Simulation summary

| Crystal | Space group | Functional | Result | experiment |
|---|---|---|---|---|
| SnSi2Ge3 | P3m1 | PBEsol | cell parameter a 4.058 Å; c lattice constant 9.947 Å; theoretical density 4.596 g/cm3; mean distance to the closest neighbouring atom 2.435 Å; min. Ge–1NN distance 2.400 Å; distance from germanium to the furthest atom in its first coordination sphere 2.638 Å | - |
| scheelite HfGeO₄ | - | PBE | cell parameter a 4.899 Å; c lattice constant 10.62 Å; theoretical density 8.208 g/cm3; mean distance to the closest neighbouring atom 1.853 Å | a = 4.862 Å (scheelite, X-ray diffraction) |